Simulation summary

Cs2NaTa3O9 (P-3m1) | MACE-MPA-0 (machine-learned potential) | G_VRH: 108.7 GPa | Hill Young's modulus EH: 269.8 GPa | c11: 319.8 GPa | c12: 99.47 GPa | c13: 105.8 GPa | c33: 303.4 GPa
Al3PAsSb (C222) | r2SCAN | ΔHf: -0.50 eV/atom
rutile molybdenum dioxide | PBEsol | lowest zone-centre optic mode frequency (negative when imaginary): 145.7 cm⁻¹
TaNi (P4/mmm), lattice fixed to that of TaPd | PBEsol | net magnetic moment μ: 0.00 μB/atom
BeCd3ZnTe5 (R3m) | PBEsol | hole effective mass mh* harmonically averaged over directions: 0.208 m_0 | G_VRH: 17.48 GPa | Hill Young's modulus EH: 46.42 GPa | c11: 67.82 GPa | c12: 31.14 GPa
Zr4InB2S (P-6m2) | SevenNet-0 (machine-learned potential) | bulk modulus B0: 117 GPa
CH3Cl (Cmc21), at 3 GPa | PET-OMat-S+D3(BJ) (machine-learned potential) | lowest zone-centre optic mode frequency (negative when imaginary): 91.75 cm⁻¹
Ca4Bi2O (I4/mmm) | r2SCAN (remark: doubtful: two programs disagree under PBEsol) | average electronic part of the relative permittivity: 8.684 | orientationally averaged refractive index in the long-wavelength limit: 2.947